Calculated properties

the aqueous equilibrium [WO2(HPO4)(OH)(H2O)2]⁻ + H3PO4 ⇌ [WO2(H2PO4)2(OH)(H2O)]⁻ + H2O, ligand, in any protonation state: phosphate by ωB97M-V/C-PCM//B3LYP-D4 with no outer waters (remark: not checked against measurements, and ωB97M-V/SMD's mean absolute error on binding constants is 9.3 log units) → log K value for the reaction at 25 °C 9.2
aqueous conversion of [Sb(OH)3] and C10H16N2O8 into [Sb(C10H13N2O8)] with elimination of 3 H2O, ligand, in any protonation state: ethylenediaminetetraacetate by r2SCAN-D4/SMD//B3LYP-D4 with no outer waters (remark: not checked against measurements, and ωB97M-V/SMD's mean absolute error on binding constants is 9.3 log units) → log K value for the reaction at 25 °C 12.0